DFT results

CsTiTeSe [Pmm2] was studied in DFT-r2SCAN, where its net magnetization equals 0.25 μ_B/atom. Co2NiIn3 [P-3m1] was studied in DFT-PBE, where its net magnetization equals 0.30 μ_B/atom.